{"formula": "RuAl/Al₀.₆₇Sc₀.₃₃N/RuAl stack in short circuit ((0001)-oriented wurtzite film, Ru-terminated (001) electrodes)", "case": "8 cation planes thick, ordered alloy with zigzag chains of the rarer cation, CsCl-type RuAl strained to fit the film, abrupt single-domain model, polarized from bottom to top, with one N moved from the film's outermost layer into the electrode at the bottom interface, one per 83 Å², neutral cell", "xc": "PBEsol with a finer k-mesh on r2SCAN+rVV10 geometries", "remark": "not checked against measurements; the electrode is strained by up to 5.5%", "total-energy change for uptake of that nitrogen atom by the electrode [eV]": 1.68}